## CH$_3$CH$_2$OH* → CH$_3$CHOH* + H* on Ir(111) precovered with 2.9 PF$_3$/nm², simulation cell of 1.03 nm² in the surface plane
harmonic transition-state theory on RPBE//rev-vdW-DF2 results
log10 of the forward rate constant in s⁻¹ (200 °C): 5.1
log10 of the forward rate constant in s⁻¹ (300 °C): 6.5
log10 of the forward rate constant in s⁻¹ (400 °C): 7.5
log10 of the backward rate constant in s⁻¹ (300 °C, per site at unit coverages): 7.3